According to r2SCAN on HSE06 geometries, an Ir-for-Hf substitution in monoclinic HfO2 (P21/c, monoclinic) (charge +2, spin 3/2, about C1 symmetry, nucleus: O with 1 Ir at 1.88 Å and 2 Hf at 2.29 to 2.33 Å, 1.88 Å from the atom with the most spin) (remark: the ground state is unsure) has a ¹⁷O NQCC of -5.03 MHz and a Voronoi spin population of the atom of 0.353 electrons.
According to HSE06, the Sc–Ta complex (Sc_Zr–Ta_Zr) in monoclinic O2Zr (P21/c, monoclinic) (charge +1, spin 1/2, about C1 symmetry, nucleus: O with 3 Zr at 2.06 to 2.16 Å, 2.73 Å from the atom with the most spin) (remark: the sign means little, as η is near 1) has a ¹⁷O NQCC of 0.56 MHz and a η of 0.92.
According to r2SCAN on HSE06 geometries, the Al–W complex (Al_Zr–W_Hf) in hafnium zirconium oxide (HfZrO4) (Pc, monoclinic) (polar orthorhombic phase, Hf and Zr in alternate (001) planes, charge -3, spin 1, about C1 symmetry, nucleus: O with 1 Hf at 2.03 Å, 1 Zr at 2.08 Å and 1 W at 2.10 Å, 2.1 Å from the atom with the most spin) (remark: the sign means little, as η is near 1) has a ¹⁷O NQCC of -2.39 MHz.